DFT results

TlMn3O6 [C2/m]
functional: r²SCAN+rVV10
energy of formation: -1.88 eV/atom

LiNi3NbO6 [C2, No. 5]
functional: r²SCAN+U
energy of formation: -1.91 eV/atom

Mg2OsH6 [Fm-3m, No. 225]
functional: PBE
energy of formation: -0.33 eV/atom

cesium hexachlorotungstate(V) [C2/c, No. 15]
functional: r²SCAN+U
energy of formation: -1.36 eV/atom